First-principles data

Within r²SCAN, α-LAH is found to have a H2 removal energy averaged over the entire H2 content of 0.49 eV per molecule and a total mass fraction releasable as H2 of 10.62 %.